First-principles data

orthorhombic Sc2Mg4Ga3 (Amm2); r2SCAN meta-GGA; magnetic moment: 0.0 μB per atom